Simulation summary

Q: What does hybrid DFT (HSE06) give for a 2D sheet of Sc2Se2Te (remark: doubtful)?
A: The IP is 5.7 eV.